First-principles data

1. ThLaH4 (space group I41/amd, no. 141), ion: H, by: vacancy, directions: 1: r2SCAN (on a learned potential's structures, which DFT didn't relax again where its forces were small, with any size correction from that potential's own relaxations) (remark: here with no correction for the supercell's size) migration energy for vacancy-mediated H diffusion along the most favorable pathway 0.77 eV